compound & symmetry & system & method & remark & highest Γ-point phonon frequency [1/cm] \\
\hline
CaMg2H6 & P4/mmm & - & r²SCAN & without LO-TO splitting & 1773 \\
SrP3 & C2/m & - & HSE06 & without LO-TO splitting & 473 \\
MgHgZnS3 & P3m1 & - & PBEsol & without LO-TO splitting & 361 \\
InGa4P3Sb2 & R3m & - & PBEsol & without LO-TO splitting & 354 \\
gallium aluminum nitride (Ga2AlN3) & I-4m2 & at 2.5 gigapascals & r²SCAN & without LO-TO splitting & 765 \\
CsTaOBrCl3 & P1 & - & PBEsol & without LO-TO splitting & 570 \\
lanthanum phosphide (La2P) & Pnnm & - & PBEsol & without LO-TO splitting & 278 \\
cadmium orthosilicate & I4/mmm & - & HSE06 & without LO-TO splitting & 788 \\
PtAlO2 & R-3m & - & r²SCAN & without LO-TO splitting & 795 \\
cubic lithium zinc antimonide & - & - & PBEsol & without LO-TO splitting & 291 \\
CaScAu2Pb2 intermetallic & P-3m1 & - & r²SCAN & without LO-TO splitting & 183 \\
sodium lithium rhodium hydride (Na2LiRhH6) & P-3m1 & (0001) biaxial strain, ε = -1.6% & HSE06 & without LO-TO splitting & 1940 \\
LuMo5 & P4/mmm & on the lattice of LaMo5 & PBEsol & without LO-TO splitting & 237 \\
hcp silver & - & (11-20) biaxial strain, ε = +2% & PBEsol & without LO-TO splitting & 155 \\
LaCdAsO & P4/nmm & using the LaZnAsO cell parameters & r²SCAN & without LO-TO splitting & 430 \\
scandium rhodium nickel boride (ScRh2NiB) & P4/mmm & - & PBEsol & without LO-TO splitting & 633 \\
CdI2-type vanadium ditelluride & - & - & r²SCAN+D3(BJ) & without LO-TO splitting & 264 \\
Sb4Se3 & R-3m & uniaxial strain ε = -2% along [1-100] & rVV10 & without LO-TO splitting & 184 \\
YAsO2F2 & P-4m2 & - & PBEsol & without LO-TO splitting & 477 \\
BaBiSe3 & Imma & - & PBEsol & without LO-TO splitting & 184 \\
Pb2SeTe & P4/nmm & - & PET-OMat-S (machine-learned potential) & without LO-TO splitting & 120 \\
tungsten aluminum carbide (W2AlC) & P6_3/mmc & (10-10) biaxial strain, ε = -0.75% & r²SCAN & without LO-TO splitting & 698 \\
VPtGa & F-43m & - & PBEsol & without LO-TO splitting & 230 \\
scandium calcium bismuth oxide (ScCa2BiO6) & R3 & +2.25% [0001]/[11-20] shear strain & r²SCAN & without LO-TO splitting & 675 \\